Computed values

NaLiZn3Te4 (P-43m); PW91; hole mass (harmonic mean over directions) 0.256 m_e
MoWS2Te2 (Cm), 2D sheet, 1-layer-thick film; DFT (LDA); hole mass (harmonic mean over directions) 6.113 m_e
ReK2I4Cl2 (I4/mmm); DFT-PBE (remark: doubtful); hole mass (harmonic mean over directions) 1.724 m_e; largest spin moment on one atom 2.190 μB
AlScBr6 (R-3); PW91; hole mass (harmonic mean over directions) 0.600 m_e
B2O3 (R-3c), sheet, 3 layers; r2SCAN+rVV10; hole mass (harmonic mean over directions) 1.230 m_e
GaInSeTe (R3m); PBE+D3; hole mass (harmonic mean over directions) 0.127 m_e
germanium(IV) nitride (I-43d); DFT-PBEsol (remark: doubtful); hole mass (harmonic mean over directions) 1.448 m_e
MnSb2F12 (P-1); r2SCAN+rVV10 (remark: doubtful); hole mass (harmonic mean over directions) 6.077 m_e
r-boron nitride (R3m); DFT (LDA); hole mass (harmonic mean over directions) 0.887 m_e
Sr2CaAsBr3 (P4/mmm); DFT-PBEsol; hole mass (harmonic mean over directions) 0.324 m_e; shear modulus (Hill average) 21.26 GPa; Young's modulus (Hill average) 52.80 GPa; highest zone-centre vibration of the computed cell 164.3 cm⁻¹; energy of mixing from Ca3AsBr3 and Sr3AsBr3 in the Pm-3m structure 15.66 meV/atom; Poisson's ratio (Hill average) 0.242
Ba4Zr2HfPbO12 (I4/mmm); DFT (r2SCAN) (remark: doubtful); hole mass (harmonic mean over directions) 1.786 m_e
ordered W0.5Mo0.5Te2 (C2/m); DFT (LDA) (remark: doubtful); hole mass (harmonic mean over directions) 1.362 m_e
Hf2Sn2TeS3Se4 (P1); DFT (r2SCAN) (remark: doubtful); hole mass (harmonic mean over directions) 2.616 m_e
Pb3GeSSeTe2 (Pmm2); rev-vdW-DF2; hole mass (harmonic mean over directions) 0.208 m_e
ZrGeO4 (Cmmm); DFT-PBE; hole mass (harmonic mean over directions) 1.734 m_e
AlGaInScO6 (Cm); DFT (LDA); hole mass (harmonic mean over directions) 2.236 m_e